Simulation summary

crystal, symmetry, system, functional, remark, result, experiment
B2 MnAu, "Pm3̄m, no. 221", biaxially strained by -3% in the (111) plane, r2SCAN, -, average DOS within approximately ±0.4 eV of the Fermi level 0.433 states/eV per atom; maximum local spin moment 4.131 Bohr magnetons, "unstrained MnAu (phase not stated): ordered moment = 4.6 μB (for Mn, neutron diffraction)"
Ag₆AsPO₈, "P23, no. 195", -, LDA, -, average DOS within approximately ±0.4 eV of the Fermi level 0.073 states/eV per atom, -
TaWMoP₃, "P6̄m2, no. 187", "ordering with P6̄m2 symmetry, 14% of pairs unlike", RPBE, -, average DOS within approximately ±0.4 eV of the Fermi level 0.405 states/eV per atom, -
Ti₂SnMoS₈, "P3m1, no. 156", -, optB88-vdW, -, average DOS within approximately ±0.4 eV of the Fermi level 0.310 states/eV per atom, -
W₃VS₇Se, "P3m1, no. 156", biaxially strained by +1% in the (0001) plane, PBE, -, average DOS within approximately ±0.4 eV of the Fermi level 0.162 states/eV per atom; spin polarisation in the vicinity of the Fermi level -29.71 %; maximum local spin moment 0.980 Bohr magnetons, -
Nb₃AlC₂, "P6₃/mmc, no. 194", -, r2SCAN, -, average DOS within approximately ±0.4 eV of the Fermi level 0.267 states/eV per atom, -
MnFe₂PdB₂, "Cmm2, no. 35", biaxially strained by +1% in the (100) plane, PBEsol, -, average DOS within approximately ±0.4 eV of the Fermi level 0.781 states/eV per atom; spin polarisation in the vicinity of the Fermi level -2.82 %; maximum local spin moment 2.074 Bohr magnetons; strain energy E_s 2.593 meV per atom; average in-plane stress (σ_xx + σ_yy)/2 (tensile > 0) 4.299 GPa, -
ScCr₂, "P6₃/mmc, no. 194", -, SCAN, -, average DOS within approximately ±0.4 eV of the Fermi level 1.360 states/eV per atom, -
VMo₂N₃, "P6̄m2, no. 187", -, PBEsol, -, average DOS within approximately ±0.4 eV of the Fermi level 0.487 states/eV per atom, -
Ge₅C₇, "P3m1, no. 156", at 4 gigapascals, PW91, -, average DOS within approximately ±0.4 eV of the Fermi level 0.144 states/eV per atom, -
ZrTi4Nb3N8, R3m, +3% uniaxial strain along [0001], r2SCAN, -, "average DOS within approximately ±0.4 eV of the Fermi level 0.411 states/eV per atom; strain energy E_s 9.650 meV per atom; σ (uniaxial, tension positive) 9.880 GPa", -
MnFeNi₂P₂, "Pmn2₁, no. 31", -1% strain applied along the [100] axis, LDA, -, average DOS within approximately ±0.4 eV of the Fermi level 0.725 states/eV per atom; spin polarisation in the vicinity of the Fermi level -49.56 %; maximum local spin moment 2.409 Bohr magnetons, -
CrMoN2, Cm, "+2.4% biaxial strain in the (100) plane, other dimensions held", PBEsol, "doubtful: the cells may differ in a second way, such as a distortion that only some of them made, so their differences needn't come from the stated change", average DOS within approximately ±0.4 eV of the Fermi level 0.552 states/eV per atom; strain energy E_s 24.66 meV per atom, -
Sn₃Hf₃P₅N₃, "P6̄, no. 174", -, PBEsol, -, average DOS within approximately ±0.4 eV of the Fermi level 0.132 states/eV per atom, -
Ti2Te3, P-31c, +0.8% uniaxial strain along [0001], r2SCAN, -, "average DOS within approximately ±0.4 eV of the Fermi level 0.744 states/eV per atom; strain energy E_s 0.279 meV per atom; σ (uniaxial, tension positive) 0.566 GPa", -
TaRuO₄, "P2₁/c, no. 14", -, LDA, doubtful, average DOS within approximately ±0.4 eV of the Fermi level 0.562 states/eV per atom, -